First-principles data

[SevenNet-l3i5 (machine-learned potential)] tetragonal Na2TlPO4 (I-42m, No. 121), N_O, substituted fraction x = 1/16: energy of substitution = 4.8 eV